- aqueous [MoO2(H2PO4)2(OH)(H2O)]⁻, distorted octahedral, singlet, ligand bound by 2 phosphoryl O, protonated at phosphoryl O ×4; ligand, in any protonation state: phosphate: ωB97M-V/SMD//B3LYP-D4 with no outer waters IAO charge on Mo 1.88 e, mean intrinsic atomic orbital (IAO) charge per H$_2$PO$_4$ ligand -0.68 e, average oxo ligand charge (IAO) -0.59 e, partial charge on the hydroxide ligand from intrinsic atomic orbital analysis -0.41 e, net charge on the water ligand from IAO population analysis 0.08 e, IAO charge on the most positive H 0.443 e
- aqueous [MoCl2(H2O)4]⁺, octahedral, quartet: ωB97M-V/SMD//B3LYP-D4 with no outer waters IAO charge on Mo 1.34 e, mean q$_{IAO}$ per Cl ligand -0.58 e, average IAO charge per water ligand 0.21 e, IAO charge on the most positive H 0.447 e, N$_α$ − N$_β$ on Mo 2.82
- aqueous [MoO2(PO4)(OH)(H2O)]²⁻, distorted octahedral, singlet, ligand bound by 2 phosphoryl O; ligand, in any protonation state: phosphate: ωB97M-V/SMD//B3LYP-D4 with no outer waters IAO charge on Mo 1.86 e, q$_{IAO}$(PO$_4$ ligand) -2.14 e, partial charge on the hydroxide ligand from intrinsic atomic orbital analysis -0.42 e, average oxo ligand charge (IAO) -0.66 e, net charge on the water ligand from IAO population analysis 0.02 e, IAO charge on the most positive H 0.414 e
- [MoO$_2$(C$_4$H$_3$O$_6$)(OH)(H$_2$O)]²⁻(aq), distorted octahedral, singlet, ligand bound by 1 alcohol O and 1 carboxyl O, protonated at alcohol O; ligand, in any protonation state: L-tartrate: ωB97M-V/SMD//B3LYP-D4 with no outer waters IAO charge on Mo 1.86 e, intrinsic atomic orbital charge on the L-tartrate ligand -2.12 e, net charge on the water ligand from IAO population analysis 0.02 e, partial charge on the hydroxide ligand from intrinsic atomic orbital analysis -0.43 e, average oxo ligand charge (IAO) -0.67 e, IAO charge on the most positive H 0.413 e
- aqueous [MoO2(C2H2O4)(C2O4)(OH)]⁻, distorted octahedral, singlet, ligand bound by 3 carboxyl O, protonated at carboxyl O ×2; ligand, in any protonation state: oxalate: ωB97M-V/SMD//B3LYP-D4 with no outer waters IAO charge on Mo 1.87 e, q$_{IAO}$(C$_2$O$_4$ ligand) -1.33 e, q$_{IAO}$(C$_2$H$_2$O$_4$ ligand) -0.03 e, average oxo ligand charge (IAO) -0.58 e, partial charge on the hydroxide ligand from intrinsic atomic orbital analysis -0.36 e, IAO charge on the most positive H 0.443 e
- aqueous species MoF$_5$(OH)⁻, S = 1/2 state in an octahedral environment: ωB97M-V/SMD//B3LYP-D4 with no outer waters IAO charge on Mo 2.09 e, mean q$_{IAO}$ per F ligand -0.58 e, partial charge on the hydroxide ligand from intrinsic atomic orbital analysis -0.18 e, IAO charge on the most positive H 0.459 e, N$_α$ − N$_β$ on Mo 0.88
- aqueous [MoO2(O2)(H2O)2], roughly trigonal prismatic, singlet, ligand bound by 2 O; ligand, in any protonation state: peroxide: ωB97M-V/SMD//B3LYP-D4 with no outer waters IAO charge on Mo 1.85 e, q$_{IAO}$(O$_2$ ligand) -0.87 e, average oxo ligand charge (IAO) -0.70 e, average IAO charge per water ligand 0.21 e, IAO charge on the most positive H 0.446 e
- [MoO$_2$(C$_4$H$_4$O$_5$)(H$_2$O)$_2$] dissolved in water, distorted octahedral, singlet, ligand bound by 1 alcohol O and 1 carboxyl O, protonated at carboxyl O; ligand, in any protonation state: L-malate: ωB97M-V/SMD//B3LYP-D4 with no outer waters IAO charge on Mo 1.87 e, intrinsic atomic orbital charge on the L-malate ligand -1.00 e, average oxo ligand charge (IAO) -0.59 e, average IAO charge per water ligand 0.16 e, IAO charge on the most positive H 0.458 e
- aqueous [MoF2(OH)2(H2O)2], distorted octahedral, triplet: ωB97M-V/SMD//B3LYP-D4 with no outer waters IAO charge on Mo 1.77 e, mean q$_{IAO}$ per F ligand -0.63 e, average IAO charge per hydroxide ligand -0.42 e, average IAO charge per water ligand 0.16 e, IAO charge on the most positive H 0.444 e, N$_α$ − N$_β$ on Mo 1.84
- aqueous species MoCl$_2$(OH)$_3$(H$_2$O)⁻, distorted octahedral, triplet: ωB97M-V/SMD//B3LYP-D4 with no outer waters IAO charge on Mo 1.52 e, mean q$_{IAO}$ per Cl ligand -0.62 e, average IAO charge per hydroxide ligand -0.47 e, net charge on the water ligand from IAO population analysis 0.13 e, IAO charge on the most positive H 0.428 e, N$_α$ − N$_β$ on Mo 1.88
- [MoF$_5$(H$_2$O)] dissolved in water, S = 1/2 state in an octahedral environment: ωB97M-V/SMD//B3LYP-D4 with no outer waters IAO charge on Mo 2.16 e, mean q$_{IAO}$ per F ligand -0.48 e, net charge on the water ligand from IAO population analysis 0.26 e, IAO charge on the most positive H 0.466 e, N$_α$ − N$_β$ on Mo 0.86
- aqueous [MoF6(H2O)], capped trigonal prismatic, singlet: ωB97M-V/SMD//B3LYP-D4 with no outer waters IAO charge on Mo 2.36 e, mean q$_{IAO}$ per F ligand -0.43 e, net charge on the water ligand from IAO population analysis 0.23 e, IAO charge on the most positive H 0.449 e
- aqueous species MoOF$_4$(OH)⁻, octahedral, spin multiplicity 1: ωB97M-V/SMD//B3LYP-D4 with no outer waters IAO charge on Mo 2.12 e, mean q$_{IAO}$ per F ligand -0.58 e, partial charge on the hydroxide ligand from intrinsic atomic orbital analysis -0.30 e, intrinsic atomic orbital (IAO) partial charge of the oxo ligand -0.49 e, IAO charge on the most positive H 0.425 e
- aqueous [MoF6]²⁻, octahedral, triplet: ωB97M-V/SMD//B3LYP-D4 with no outer waters IAO charge on Mo 1.91 e, mean q$_{IAO}$ per F ligand -0.65 e, N$_α$ − N$_β$ on Mo 1.76
- [MoO$_2$(C$_2$H$_3$O$_3$)(OH)(H$_2$O)] dissolved in water, distorted octahedral, singlet, ligand bound by 1 alcohol OH and 1 carboxyl O, protonated at coordinated alcohol O; ligand, in any protonation state: glycolate: ωB97M-V/SMD//B3LYP-D4 with no outer waters IAO charge on Mo 1.88 e, intrinsic atomic orbital charge on the glycolate ligand -0.45 e, average oxo ligand charge (IAO) -0.58 e, partial charge on the hydroxide ligand from intrinsic atomic orbital analysis -0.38 e, net charge on the water ligand from IAO population analysis 0.12 e, IAO charge on the most positive H 0.440 e